Bi2TmO4Cl (space group P4/mmm)
functional: the Bethe-Salpeter equation for an X-ray absorption spectrum (on r2SCAN's bands)
BSE absorption cross-section at the first Cl K-edge peak: 0.23 Mb

R-31 (space group P21)
functional: the Bethe-Salpeter equation for an X-ray absorption spectrum (on r2SCAN's bands)
BSE absorption cross-section at the first Cl K-edge peak: 0.32 Mb

SnClF (space group Pnma)
functional: the Bethe-Salpeter equation for an X-ray absorption spectrum (on r2SCAN's bands)
BSE absorption cross-section at the first Cl K-edge peak: 0.20 Mb